{"compound": "CrIrAl2", "space_group": "Fm-3m, #225", "method": "HSE06 hybrid DFT", "net magnetic moment μ [μ_B/atom]": 0.82}
{"compound": "YNpSb2", "space_group": "P4/mmm, #123", "system": "(110)-oriented surface, d_slab = 6.1 Å", "method": "DFT (PBEsol)", "net magnetic moment μ [μ_B/atom]": 0.99}
{"compound": "NpOSe", "space_group": "P4/nmm, #129", "method": "HSE06 hybrid DFT", "net magnetic moment μ [μ_B/atom]": 1.00}
{"compound": "MgIrCoAl", "space_group": "F-43m, #216", "system": "(110)-oriented surface, d_slab = 8.4 Å", "method": "r2SCAN meta-GGA", "net magnetic moment μ [μ_B/atom]": 0.35}
{"compound": "IrCo4Ag3", "space_group": "P3m1, #156", "system": "(11-20)-oriented surface, d_slab = 5.3 Å", "method": "HSE06 hybrid DFT", "net magnetic moment μ [μ_B/atom]": 1.11}
{"compound": "ScURe4", "space_group": "P63mc, #186", "method": "DFT (PBEsol)", "net magnetic moment μ [μ_B/atom]": 0.22}
{"compound": "IrNi4", "space_group": "I4/m", "system": "(100) surface, 8.4 Å film", "method": "DFT (PBEsol)", "net magnetic moment μ [μ_B/atom]": 0.59}
{"compound": "Co4PdNi", "space_group": "P-6m2", "method": "BEEF-vdW", "net magnetic moment μ [μ_B/atom]": 1.29}